1. rhombohedral BiSr3O6 (space group R-3, rhombohedral), antimony on the bismuth site (Sb(Bi)), 1 in every 4 substituted: LDA (remark: doubtful: it includes the strain energy of another functional's geometry) substitution energy -2.77 eV